Calculated properties

| compound | system | theory | remark | ionisation energy [eV] |
|---|---|---|---|---|
| ScSbSeTe2 | ultrathin sheet | HSE06 | doubtful | 6.23 |